DFT results

solid Cr(C10H10)(CO)3 (C10H10 has SMILES CC1=Cc2ccccc2C1) (molecular solid, SG P212121, 4 f.u./primitive cell) was studied in r2SCAN+rVV10//rev-vdW-DF2 (remark: the same calculation in rev-vdW-DF2 missed its lab check on differences between like compounds; melting and decomposition are ignored), where its log10 of the vapor pressure in Pa (25 °C) equals -4.6, its log10 of the vapor pressure in Pa (75 °C) equals -1.5, its log10 of the vapor pressure in Pa (125 °C) equals 0.8, its log10 of the vapor pressure in Pa (175 °C) equals 2.5 and its sublimation temperature at a vapor pressure of 1 Torr equals 436 K.

Within PBE0-D4//rev-vdW-DF2, solid Cu2(C6H6F9O3P)4(O2CCF3)2 (C6H6F9O3P has SMILES FC(F)(F)COP(OCC(F)(F)F)OCC(F)(F)F) (molecular crystal, space group P21/c, 2 formula units per primitive cell, an ordered model of a disordered crystal) (remark: the same calculation in rev-vdW-DF2 missed its lab check on differences between like compounds; melting and decomposition are ignored; this method overstates metal-organics' vapor pressures, on average over tenfold; a very soft mode may overstate the entropy and pressure) is found to have a log10 of the vapor pressure in Pa (25 °C) of -5.5, a log10 of the vapor pressure in Pa (150 °C) of 3.3, a log10 of the vapor pressure in Pa (200 °C) of 5.6, a log10 of the vapor pressure in Pa (250 °C) of 7.5 and a sublimation temperature at a vapor pressure of 1 Torr of 402 K.